DFT results

Crystal	Space group	Theory	Mean-field estimate of the ordering temperature [K]	Paramagnetic Curie–Weiss temperature [K]	Spin-wave bandwidth [meV]	Maximum magnon velocity v_max [km/s]
Ca2FeAlO5	Pnma	r²SCAN	622	-628	67	26